DFT results

compound, space group, system, theory, remark, formation enthalpy [eV]
W3MoS6Se2, P3m1, "V_W^{×} defect (site 2 of 3), 36-atom simulation cell, with respect to the elemental phases", DFT-PBE, doubtful: it includes the strain energy of another functional's geometry, 4.76
Hf3ZrO8, Pmm2, "neutral O vacancy (site 1 of 6), 24-atom cell, from the pure elements", r2SCAN+D3(BJ)-ATM, doubtful: it includes the strain energy of another functional's geometry, 6.57
ordered PbS0.8Se0.2, C2/m, "Se_S^{×} defect (site 2 of 2), 30-atom simulation cell, with respect to the elemental phases", WC, doubtful: it includes the strain energy of another functional's geometry, 0.26
Al4As2SbP, R3m, "V_As^{×} defect (site 1 of 2), 32-atom simulation cell, with respect to the elemental phases", DFT-r2SCAN, doubtful: it includes the strain energy of another functional's geometry, 4.32